Calculated properties

We ran GGA-PBEsol on CaSn4Se5 (R-3m) (+3.6% shear strain between [0001] and [11-20]) and found that its energy difference ΔE with respect to the unstrained lattice is 5.178 meV per atom and its σ_shear is 1.742 GPa.

When Li2TeCl6 (P-31m) (+3% uniaxial strain along [1-100]) is calculated with r²SCAN+D3(BJ), the energy difference ΔE with respect to the unstrained lattice is 2.459 meV per atom and the σ (uniaxial, tension positive) is 1.173 GPa.

When Sr3Ag2Zn2P4 (P-3m1) (+2.4% biaxial strain in the (10-10) plane, other dimensions held) is calculated with PET-OMat-S (machine-learned potential), the energy difference ΔE with respect to the unstrained lattice is 10.58 meV per atom and the direction-averaged in-plane stress σip (positive for tension) is 2.901 GPa.

We ran GGA-PBEsol on ordered Mg0.25Cd0.25Zn0.5O (R3m) (-2% uniaxial strain along [0001]) and found that its energy difference ΔE with respect to the unstrained lattice is 2.866 meV per atom and its σ (uniaxial, tension positive) is -3.276 GPa.

When CrFe5Al4 (P4/mmm) (+2.25% uniaxial strain along [001], other dimensions held) is calculated with MACE-MPA-0 (machine-learned potential), the energy difference ΔE with respect to the unstrained lattice is 3.327 meV per atom and the σ (uniaxial, tension positive) is 3.804 GPa.

When ordered AgCd0.5Zn1.5GaS4 (P1) (+3% uniaxial strain along [010], other dimensions held) is calculated with SevenNet-0 (machine-learned potential), the energy difference ΔE with respect to the unstrained lattice is 5.189 meV per atom and the σ (uniaxial, tension positive) is 2.482 GPa.

When B20 cobalt monosilicide (-3% biaxial strain in the (110) plane) is calculated with GGA-PBEsol, the energy difference ΔE with respect to the unstrained lattice is 29.08 meV per atom and the direction-averaged in-plane stress σip (positive for tension) is -15.19 GPa.

We ran r²SCAN on ScTiPd6 (P4/mmm) (-2% biaxial strain in the (001) plane) and found that its energy difference ΔE with respect to the unstrained lattice is 8.159 meV per atom and its direction-averaged in-plane stress σip (positive for tension) is -4.774 GPa.